DFT results

## Sr3PbO4 (R3m)
DFT (r2SCAN) results
density: 6.35 g/cm³
energy above competing phases: 12 meV/atom
cohesive energy: 4.96 eV/atom

## cesium cadmium phosphide (CsCdP) (I4₁/acd)
r²SCAN+rVV10 results
volume: 33.8 Å³ per atom

## PbMnO3 (P63mc)
r²SCAN+U results
net moment: 0.00 μB per atom

## MgSe₂O₅ (Pbcn)
r²SCAN+rVV10 results
volume: 13.2 Å³ per atom

## platinum titanium oxide (Pt₂TiO₆) (P4₂/mnm)
hybrid DFT (HSE06) results
volume: 10.6 Å³ per atom

## InRhS3 (I41/amd), temperature: 600, bands: hse06, carriers: electrons, doping: 19
strained cells' levels (r²SCAN, without spin-orbit coupling) results
electrons' deformation potential: 4.0 eV

## Rb3Sb2Br9 (P-3c1)
hybrid DFT (HSE06) results
calculated band gap: 2.52 eV
experiment: Rb3Sb2Br9 (P-3m1): optical gap = 2.48 eV

## scandium bromide (ScBr₃) (R-3c), temperature: 300
Boltzmann equation in r²SCAN+rVV10 results
mean lattice thermal conductivity in r2SCAN with dispersion forces at 300 K: 2.46 W/(m K)
lattice thermal conductivity in its worst direction at 300 K by the Boltzmann equation in r2SCAN: 2.16 W/(m K)
ratio of the best direction's lattice thermal conductivity to the worst's at 300 K by the Boltzmann equation in r2SCAN: 1.41
mean width of the phonons, as a share of their frequency, at 300 K by the Boltzmann equation in r2SCAN: 2.30 %
share of the lattice thermal conductivity that is tunnelling between modes at 300 K by the Boltzmann equation in r2SCAN: 7.63 %

## Pb3BiTe2 (P-3m1)
r²SCAN+rVV10, from the optical spectrum results
plasma energy of the free electrons: 4.07 eV

## intermetallic Er₃Ru₄Al₁₂ (P6₃/mmc)
DFT (r2SCAN) results
remark: 4f moments left out; the magnetic order is undecided
largest atomic moment: 0.05 μB
magnetisation: 0.03 T
size of the spin polarisation at Fermi level: 1 %

## Al2O3 (Cmc21)
hybrid DFT (HSE06) results
calculated least direct gap: 6.06 eV
experiment: Al2O3 (sapphire, R-3c): band gap = 9.0 eV

## intermetallic In₂Sn₃Bi₂ (Pnnm)
r²SCAN+rVV10 results
width of the hyperbolic range of photon energy: 0.00 eV
chroma C*: 1
lightness L*: 93
redness a*: 0.00
yellowness b*: 1
least plasma energy over polarisations: 4.08 eV